Simulation summary

The reaction [C2H5S]* + Ru(EtCp)2 → EtCp* + [C2H5S]Ru(EtCp) (Ru(EtCp)2 = bis(ethylcyclopentadienyl)ruthenium) at a full inhibitor layer of ethanethiol (bound by EtSH → C2H5S* + ½ H2; 6.1 per nm²) on bare Cu(111) (1.48 nm² cell) was studied in rev-vdW-DF2//r²SCAN+rVV10 (remark: not checked against measurements; a higher saddle may lie on the way; a surface atom is drawn up, over an unknown barrier; an inhibitor lifts off the surface, over an unknown barrier; from a constrained structure, not a true saddle), where its energy of the transition state with respect to the separated reactants equals 3.54 eV and its surface reaction barrier starting from the adsorbed state equals 3.94 eV.

the gas-phase reaction InF3 + H2S → InF2(SH) + HF was studied in transition-state theory on PBE0-D3(BJ) (remark: not checked against measurements; the saddle lies below the separated products; the reactants first form a complex; the barrier from the reactants' complex may be much higher; at the collision or kT/h limit), where its lg(k′/s⁻¹) at 400 °C and 100 Pa coreactant partial pressure, pseudo-first-order equals 6.8.

An N atom (in FN; bonded to F, and to 2 Si of the surface) of reacted NF3 (split into FN (on Si) and 2 × F (on Si)) on Si(100)-(2×1):H with H–Si–Si–H dimers (0.85 nm⁻² coverage) was studied in r²SCAN on r²SCAN+rVV10 geometries (remark: other products may be lower), where its N Bader charge (ground state) equals -1.23 e.

gas-phase negative ion formation via e⁻ + AlHBr → AlH + Br⁻ was studied in r²SCAN-D4//ωB97X-D3(BJ) (remark: not checked against measurements), where its thermochemical threshold Eth(0 K) equals 0.02 eV.

Ruthenium impurity atoms dissolved in Re in #194 was studied in r2SCAN (remark: this method missed its lab check on differences between solutes), where its equilibrium activation energy for diffusion by the vacancy mechanism, relative to its most stable site equals 5.15 eV.

Within r²SCAN+rVV10, the reaction Ga (adatom) + Al (top layer) → Ga (top layer) + Al (adatom) (an adatom's exchange into the top layer) on clean AlN(10-10) surface (periodic surface cell, 1.23 nm²) (remark: not checked against measurements) is found to have an activation energy barrier (Ea) of 2.41 eV and an energy barrier of the reverse step of 0.71 eV.

an isolated slab with 8 metal-atom layers built from bulk antipolar Pbca Hf₀.₅Zr₀.₅O₂ in the (100) orientation (bare slab with cations ordered in alternating Hf and Zr planes, Miller indices for a 10.0 × 5.2 × 5.1 Å cell) was studied in r²SCAN+rVV10 (remark: not checked against measurements), where its effective coordination number (ECN) in cation layer 1 from the surface, top and bottom averaged equals 5.4, its effective coordination number (ECN) in cation layer 2 from the surface, top and bottom averaged equals 6.8, its effective coordination number (ECN) in cation layer 3 from the surface, top and bottom averaged equals 6.9 and its effective coordination number (ECN) in cation layer 4 from the surface, top and bottom averaged equals 6.9.

Within r2SCAN, the nitrogen–hydrogen complex (N_O–Hᵢ) in monoclinic ZrO₂ (minimum-energy configuration at every charge state) (remark: the pair may not be bound; not checked against measurements) is found to have a relaxation volume in charge state -2 with the Fermi level at the valence band maximum of 7.8 Å3, a relaxation volume ΔV_rel of the -2 charge state, Fermi energy at the conduction band edge of 7.5 Å3, a strain derivative of the defect formation energy, dE_f/dε, for biaxial tension in the (001) plane, q = -2, EF at the VBM of -155 meV/% and a ∂E_form/∂ε for [100] uniaxial loading with free lateral relaxation, tensile strain positive, charge -2, Fermi energy at the VBM of -140 meV/%.

Within PBE0-D3(BJ)//ωB97X-D3(BJ), the gas-phase ion-pair formation e⁻ + Ni(CO)2(NCMe) → Ni(CO)2⁻ + MeCN⁺ + e⁻ (NCMe: acetonitrile) (remark: not checked against measurements; the double hybrid and the other functionals disagree) is found to have a thermochemical threshold Eth(0 K) of 12.12 eV.

polar orthorhombic (Pca21) ZrO2 with La on 6.25% of the cation sites, Al on 6.25% of the cation sites and compensating vacancies on 3.12% of the O sites (stress-free, one quasi-random Zr28La2Al2O62 cell, uniform polarization reversal with the polar and spacer layers swapping roles) was studied in PBEsol (remark: the same calculation in r2SCAN+rVV10 missed its lab check; the polar phase is strongly distorted; includes an atom's hop to another site; real films switch at far lower fields), where its Ec (intrinsic, max. path slope, forward) equals 8.9 MV/cm and its intrinsic coercive field for backward switching, from the steepest slope of the energy path equals 7.6 MV/cm.

Within r2SCAN, an In atom (neighbours O at 2.11, 2.13, 2.30, 2.32 and 2.33 Å; H at 1.82 Å; nearest metal Zn at 3.03 Å; 1.82 Å from the defect) at an O vacancy holding two H (charge 0; as two H on metals; the missing O was bonded to 4 In; nearest metals In at 1.9 Å, In at 2.2 Å, In at 2.4 Å, In at 2.4 Å and Ga at 3.4 Å) in amorphous In-Ga-Zn oxide (In:Ga:Zn = 3:1:2) (remark: such values missed their lab check, which had only other elements; a learned potential made the glass; the sign means little, as η is near 1) is found to have a ¹¹⁵In quadrupolar coupling constant C_Q of 283 MHz and an electric field gradient asymmetry parameter of 0.91.

Within HSE06 on r²SCAN+rVV10 geometries, (Mg, Zr)-codoped w-GaN with Mg on 4.17% and Zr on 4.17% of cation sites (unstressed, one Ga₄₄Mg₂Zr₂N₄₈ SQS, +P to −P along the lowest unconstrained path located, 48 f.u. switched) is found to have a calculated band-gap energy (at the transition state) of 3.00 eV.